Simulation summary

At the DD-r2SCAN level, Y-site Ni (Ni(Y)) in cubic yttrium(III) oxide (on Y bonded to 6 O at 2.28 Å on average, magnetization 2 μB per cell at charge -1 and 1 μB per cell at charge -2, not the lowest-energy form at charge -1) (remark: such values missed their lab check) shows a vertical photoionization energy (electron release from charge -2) of 2.96 eV. According to PBEsol, the band of the O-H stretch of hydrogen-bonded OH bonded to two Hf (2 modes per cell) at the reacting site before the step O-H* + MoOCl4 → O-MoOCl3* + HCl on hydroxylated monoclinic HfO2(-111), with 2.3 terminal OH and 2.3 bridging OH per nm² (1.3 nm² cell) (remark: not checked against measurements; other bonds also changed, which the equation doesn't show; rough, from few k-points) has an infrared intensity (per cell, summed over both in-plane directions) of 5000 km/mol.